DFT results

MGGAC predicts that a 2D form of PtV2S6 (C2/m) (2 ML) has a DOS near E_F (about ±0.2 eV) of 0.161 states/eV per atom.